Computed values

Cd2MgO4Zn (Amm2) was studied in TPSS (remark: doubtful: it includes the strain energy of another functional's geometry), where its mixing energy relative to MgZn3O4 and MgCd3O4 in the Amm2 structure equals 4.302 meV/atom.